At the r²SCAN level, tetragonal ZnPt6Fe (space group P4/mmm, No. 123) shows a magnetic moment of 0.6 μB/atom.
At the r²SCAN level, tetragonal Th2SbN2 (space group I4/mmm, No. 139) shows a magnetic moment of 0.0 μB/atom.
According to r²SCAN, orthorhombic Ga5Rh6 (space group Immm, No. 71) has a magnetic moment of 0.0 μB/atom.
At the r²SCAN+U level, orthorhombic FeSbO3 (space group Pnma, No. 62) shows a magnetic moment of 0.0 μB/atom.
At the r²SCAN level, orthorhombic FeCaOSe (space group Cmc21, No. 36) shows a magnetic moment of 0.0 μB/atom.
At the r²SCAN level, Ba4Cr3O10 (space group I4/mmm) (remark: the magnetic order is undecided) shows a magnetic moment of 0.0 μB/atom.
According to r²SCAN, tetragonal AgBaTeF (space group P4/nmm, No. 129) has a magnetic moment of 0.0 μB/atom.
At the r²SCAN level, tetragonal Ni3La2Sb4 (space group P-4m2, No. 115) shows a magnetic moment of 0.0 μB/atom.